Calculated properties

formula & space group & case & functional & remark & electron effective mass m* [m_0] \\
\hline
CdSn$_2$ZnO$_4$ & I4mm, tetragonal & on the lattice of MgSn2ZnO4 & PBE+D3(BJ) & - & 0.45 \\
GaScAl2O6 & Pmma & Pmma order with 67% unlike pairs & AM05 & - & 0.47 \\
GaVC2 & Cm & +4.5% biaxial strain in the (001) plane & GGA-PBEsol & doubtful: the gap is so narrow that the bands may be inverted & 1.74 \\
MgZnW$_2$O$_8$ & P2, monoclinic & +1.2% uniaxial strain along [001] & GGA-PBE & - & 1.94 \\